DFT results

According to one-shot HSE06 on r2SCAN+rVV10 orbitals and geometries, a freestanding HfO2 membrane with (-111) faces and 5 cation layers, derived from the monoclinic P21/c polymorph (each surface carrying 3 added HCl per 44 Å²) (remark: not checked against measurements; sensitive to the arrangement of H; the k-mesh can miss a band edge) has an electron affinity (from the bulk band edge, mean of both faces) of 3.69 eV.
At the HSE06 on r2SCAN+rVV10 geometries level, a free-standing (001) film of 6 cation layers cut from monoclinic (P21/c) ZrO2 (with 1 × (O added as a peroxide) on each face per 27 Å² cell) (remark: not checked against measurements; the k-mesh can miss a band edge) shows an electron affinity (from the bulk band edge, mean of both faces) of 3.06 eV.